DFT results

Within LAK on r2SCAN geometries, an O atom (bonded to 1 In and 2 Ga; 2.59 Å from the defect) at an O vacancy holding two H (charge 0; as two H on metals; the missing O was bonded to 4 Ga; nearest metals Ga at 1.6 Å, Ga at 2.1 Å, Ga at 2.3 Å, Ga at 2.3 Å and Ga at 3.2 Å) in a-In-Ga-O (cation ratio In:Ga = 1:2) (remark: such values missed their lab check; a learned potential made the glass) is found to have an oxygen-17 quadrupolar coupling C_Q of 4.50 MHz.